DFT results

optB88-vdW//rev-vdW-DF2 run on scission of surface-bound Rh(CH₂CHCH₂)(CO) into surface-bound Rh(CH₂CHCH₂) and CO on Rh(111) (remark: this method puts whole depositions too far uphill) finished: reaction energy relative to isolated adsorbed species, without coadsorbate interactions = 0.13 eV
r2SCAN+rVV10 run on W(110) (clean surface), reaction PhSH → SPh* + H* (by S-H scission; PhSH = benzenethiol), 1.13 nm² supercell (remark: not checked against measurements) finished: ΔE_r for forming the adsorbed products from the non-interacting reactants = -5.93 eV
r2SCAN+rVV10 run on AlN(0001) surface terminated by NH₂ on three quarters of the top Al and by NH₃ on the remaining quarter, reaction NH2* + EtOH → OEt* + NH3 (EtOH = ethanol), 1.00 nm² supercell (remark: not checked against measurements; the gaseous product is hardly bound there; the polar slab has an unscreened field) finished: ΔE_r for forming the adsorbed products from the non-interacting reactants = 2.27 eV
rev-vdW-DF2//r2SCAN+rVV10 run on amorphous TiO2 with 4.1 OH per nm², reaction O-H* + Hf(NMe2)4 → O-Hf(NMe2)3* + HNMe2 (Hf(NMe2)4 = tetrakis(dimethylamido)hafnium) at a full inhibitor layer of aniline (bound by aniline + OH* → C6H6N* + H2O; 2.7 per nm²), less one molecule per cell,, 1.46 nm² cell (remark: not checked against measurements; one patch of a glass that a learned potential made; the separated products may be too high) finished: overall reaction energy, separated reactants to separated products = -1.72 eV